DFT results

zircon-type HfSiO4, complex formed by a Si antisite on the Hf site and P incorporated on the Si sublattice, charge +1, atom: P with 4 O at 1.51 to 1.56 Å, part of the defect | r2SCAN ΔSCF (remark: such values missed their lab check, which had only other elements) | P 2p BE shift referenced to the phosphorus-on-silicon defect with charge +1 -0.59 eV | P 2p BE shift due to initial-state effects, relative to the P-on-Si defect at q = +1 -0.61 eV | final-state component of the P 2p CLS (vs. P_Si with q = +1) 0.02 eV